DFT results

Q: What does DFT (PBEsol) give for SnSi (space group F-43m)?
A: The incompressibility is 61 GPa.

Q: What does PET-OMAD-S (machine-learned potential) give for tetragonal CdHgTe2 (space group P-4m2, No. 115)?
A: The incompressibility is 39 GPa.